First-principles data

compound; space group; functional; elastic Debye temperature θD [K]
SnFr2Cl4; I4/mmm; PBEsol; 125.7
AuAg3Pd4; R-3m; EAM (force field); 240.0
AlLiCs2Cl6; P-3m1; PBEsol; 168.9
Sr2Ag2S2Se; C2/m; PBEsol; 246.6
Be2Zn4S5Se; P3m1; PBEsol; 392.2
InCd2PN4; Pmn21; PBEsol; 423.7
CsRb2TlCl4; P2/m; PBEsol; 145.2
ZrWSn2Se4S4; P-1; PET-MAD-S 1.6 (machine-learned potential); 233.8
Ga5PAs4; Imm2; GFN1-xTB (tight binding); 293.3
Al4Rh3Ru; Pmmm; HSE06; 564.5
AlYN2; P3m1; PBEsol; 441.1
Na2ZnHfSeS3; Cm; PBEsol; 136.6
Ag2AuHf; I4/mmm; PBEsol; 230.8
Be2LiNaAs2; P-3m1; r²SCAN; 439.3
Cd3BaO4; Cmmm; MACE-MPA-0 (machine-learned potential); 241.2
BeZn4Se5; I-4; PBEsol; 300.4
GaCd2AgSe4; I-42m; PBEsol; 194.4
LaPt4Zn; Cmmm; PBEsol; 257.8
Ga2IrRu; P4/mmm; r²SCAN; 397.5
CuLaY; Cmcm; PBEsol; 188.0
MgCa2O3; P-3m1; LDA; 725.0
ordered InP0.8Sb0.2; Imm2; PBEsol; 266.3
CSi7; Pmm2; PBEsol; 666.8
AuNa4HCl2; P2/m; PBEsol; 217.6
InAuZr; P63mc; PET-OMAD-S (machine-learned potential); 240.9
CaMg3Sb2N6; P1; PBEsol; 468.3
lanthanum orthoantimonate; I41/a; HISS; 388.8
AgCuAl2Se4; I-42m; PBEsol; 251.1
InCuAu2; I4/mmm; PBEsol; 154.2
ZnAgPdBa; R3m; PBEsol; 198.1
MoTa5; Cmmm; EAM (force field); 277.3
AuLiSrGeS2Se2; P1; SevenNet-l3i5 (machine-learned potential); 168.9